{"formula": "substrate-free ZrO2 film with a thickness of 6 cation layers, cut parallel to the (100) plane of the polar Pca21 crystal", "case": "bare slab, polar direction along c", "xc": "PBEsol on r2SCAN+rVV10 geometries", "remark": "not checked against measurements; it may have no barrier to the lower form; only metastable", "surface energy γ (mean of both faces) [J/m^2]": 1.46, "relative energy with the bulk monoclinic (P21/c) phase set to zero [meV per cation]": 442.3, "size of the vacuum-level shift from one face to the other [eV]": 0.00}
{"formula": "free-standing HfO2 slab (parent phase: non-polar orthorhombic Pbcn, orientation: (100), cation layers: 6)", "case": "orientation given for a 4.9 × 5.7 × 5.2 Å bulk cell, each surface with 1 NH in place of 1 O per 30 Å²", "xc": "r2SCAN+rVV10", "remark": "not checked against measurements; it may have no barrier to the lower form; only metastable", "surface energy γ (mean of both faces, relative to the crystal and free NH3 and H2O at 0 K) [J/m^2]": 3.05, "ΔE vs. bulk m-phase (P21/c) and free NH3 and H2O at 0 K [meV per cation]": 1064.3, "ΔE_rxn of the bare slab with NH3, evolving H2O, per O exchanged for NH (negative if exothermic) [eV]": 1.312, "excess energy over the most stable geometry identified for the same slab [meV per cation]": 40}
{"formula": "a free-standing (111) film of 5 cation layers cut from non-polar orthorhombic (Pbcn) Hf0.5Zr0.5O2", "case": "indexed on a 4.9 × 5.7 × 5.2 Å cell, Hf and Zr in alternate planes, with 2 × (O replaced by NH) on each face per 48 Å² cell", "xc": "PBEsol on r2SCAN+rVV10 geometries", "remark": "not checked against measurements; it may have no barrier to the lower form; only metastable", "surface energy γ (mean of both faces, relative to the crystal and free NH3 and H2O at 0 K) [J/m^2]": 2.05, "ΔE vs. bulk m-phase (P21/c) and free NH3 and H2O at 0 K [meV per cation]": 763.9}